DFT results

Within ωB97M-V//ωB97X-D3(BJ), the protolytic elimination of HF from RuF₅ + CH₃CH₂OH to form Ru(CH₃CH₂O)F₄ in the gas phase (remark: this method missed its lab check on activation energies; the saddle lies below the separated products) is found to have a ΔH_act at 298 K (quartet PES, separated reactants as zero) of -92.5 kJ mol⁻¹.